First-principles data

Compound  Space group  Case  Theory  Remark  Result
CaMg2Ga4  #139  -  HSE  doubtful: the k-mesh, or the interpolation on it, may be too coarse  average DOS within approximately ±0.2 eV of the Fermi level 0.365 states/eV per atom
NbPS  Immm  -  LDA  -  average DOS within approximately ±0.2 eV of the Fermi level 0.589 states/eV per atom
BaRh2Cu3  #191  -  r2SCAN+SOC  -  average DOS within approximately ±0.2 eV of the Fermi level 0.761 states/eV per atom
MgZrCo  #63  pressure: 9 GPa  optB88-vdW  -  average DOS within approximately ±0.2 eV of the Fermi level 0.689 states/eV per atom
PdCuNiSn2  #156  -  WC  -  average DOS within approximately ±0.2 eV of the Fermi level 0.351 states/eV per atom
TiIrPtAu  #47  -  GGA-PBEsol  -  average DOS within approximately ±0.2 eV of the Fermi level 0.398 states/eV per atom; ⟨v_F⟩ 2.854 10⁵ m/s; VRH shear modulus G 120.2 GPa; E_VRH 311.7 GPa; VRH Poisson's ratio 0.297; polycrystalline P-wave velocity 4.881 km/s
ScYIr4  F-43m  -  r2SCAN+SOC  -  average DOS within approximately ±0.2 eV of the Fermi level 0.705 states/eV per atom
Zn3SnS2Se2  Cmmm  -  r2SCAN+SOC  -  average DOS within approximately ±0.2 eV of the Fermi level 0.149 states/eV per atom
ZrTiC  #189  -  SCAN+rVV10  -  average DOS within approximately ±0.2 eV of the Fermi level 0.579 states/eV per atom
YHf2B6  #191  in the ScHf2B6 lattice  HSE  -  average DOS within approximately ±0.2 eV of the Fermi level 0.121 states/eV per atom
tetragonal yttrium dicarbide  -  -1% strain applied along the [110] axis  MS2  -  average DOS within approximately ±0.2 eV of the Fermi level 0.254 states/eV per atom; ⟨v_F⟩ 9.306 10⁵ m/s
InTe (indium monotelluride)  #225  -  GGA-PBEsol  -  average DOS within approximately ±0.2 eV of the Fermi level 0.461 states/eV per atom; ⟨v_F⟩ 10.10 10⁵ m/s